DFT results

When a sheet of As2SeS2 is calculated with PBEsol, the electron affinity is 3.80 eV.